Calculations on PtRhW (P4/nmm) with PBEsol yield a calculated energy band gap of 0.0 eV.

With r2SCAN+rVV10, we obtain for ordered TiSe1.5Te0.5 (P-6m2) a calculated energy band gap of 0.0 eV.